DFT results

crystal  space group  case  method  result
CsAsTe2  R3m  -  PBEsol  calculated lowest direct band-gap energy E_dir 1.107 eV
Al4AsP2Sb  Pmm2  under 1 GPa pressure  GFN1-xTB (tight binding)  V/N 21.8 Å³/atom
AsIPb2  R-3m  -  r2SCAN  V/N 33.3 Å³/atom
ordered GaP0.75As0.25  P3m1  -  GFN1-xTB (tight binding)  lowest optical phonon frequency at Γ (imaginary shown as negative) 49.94 1/cm